Q: What does r²SCAN give for Si at the (213̄1) twin boundary in hcp Ru (most favorable interstitial site, 1 solute per 0.93 nm² of boundary) (remark: this method missed its lab check)?
A: The segregation energy ΔE_seg from a bulk Ru substitutional site (negative if bound) is -0.72 eV.